Calculated properties

Task: estimate the LAK on r2SCAN geometries result for InSb:C (F-43m, N_C = 9.0×10²⁰ cm⁻³, 6.25% of Sb sites) (periodic array of neutral dopants, at the undoped r2SCAN+rVV10 lattice, no spin-orbit coupling) (remark: not checked against measurements; the doped cell's gap is inverted).
Answer: VBM shift upon doping, with host-core alignment 0.027 eV, Bloch spectral weight of the VB edge 93 %, percentage contribution of carbon to the valence band maximum (VBM) 2.5 %, CBM shift upon doping, with host-core alignment -0.342 eV, spectral weight retained by the conduction band edge 87 % and fraction of the conduction band edge state on carbon 4.2 %

Q: What does r2SCAN meta-GGA give for GaSb:O (F-43m, N_O = 2.7×10²⁰ cm⁻³, 1.56% of Sb sites) (periodic array of neutral dopants, at the undoped r2SCAN+rVV10 lattice, site symmetry 3m, no spin-orbit coupling) (remark: not checked against measurements; another form is close in energy, and other methods may prefer it)?
A: The VBM shift upon doping, with host-core alignment is -0.050 eV, the Bloch spectral weight of the VB edge is 92 % and the percentage contribution of oxygen to the valence band maximum (VBM) is 0.4 %.